First-principles data

HSE06 (partly with r²SCAN force constants) + T-matrix and Boltzmann transport gives Ti incorporated on the Ga sublattice (Ti(Ga)) in cubic gallium arsenide (charge -1, 2 unpaired electrons, no free-carrier scattering) (remark: the same calculation in r2SCAN missed its lab check on dopants that give free carriers; the defect's scattering is probably a little low; leaves out scattering by the defect's spin or reorientation; from a small supercell, whose images affect the defect strongly) a critical defect density n_c for a 10% loss of lattice thermal conductivity (LTC) at 300 K of 1.6e+19 cm^-3 and a critical defect density n_c for a 50% loss of lattice thermal conductivity (LTC) at 300 K of 2.7e+20 cm^-3. PBEsol predicts that Y-for-Hf substitution in the TiN(001)/a-HfO2/TiN(001) stack (excess O: 5.2 nm⁻²) (2.8 Å from the electrode's outer plane at interface 1, at a site bonded to 1 N + 7 O, 8.6×10¹³ per cm²) (remark: one site in one model; not checked against measurements) has a formation energy at the electrode's Fermi level against hcp Y and hcp Hf of -0.04 eV.